We ran r2SCAN on the $\mathrm{Va_{H}}^{0}$ defect in CsKPdH$_{4}$ (I$\bar{4}$m2) (vs. pure elements, 56 atoms/cell) and found that its defect formation enthalpy ΔH$_{f}$ is 1.17 eV.
When a (11$\bar{2}$0)-oriented Cr$_{4}$AlGeC$_{2}$ surface (P$\bar{6}$m2) (film 4.3 angstroms in thickness) is calculated with PBEsol, the N(E) within ~0.2 eV of E$_{F}$ is 0.766 states/eV per atom, the spin polarisation of the electronic states near the Fermi level is 0.43 % and the largest on-site spin moment is 0.978 μ_B.
When N substituting for S (site 3 of 5) in ZrSn3S5Se3 (P3m1) (1 in 15) is calculated with HSE06+D3(BJ), the computed widest band gap in the vicinity of the Fermi level is 1.334 eV and the computed energy separation between the highest filled and lowest empty states is 0.000 eV.
When MgHgTe$_{2}$ (P3m1) is calculated with PBEsol, the compression modulus is 39 GPa.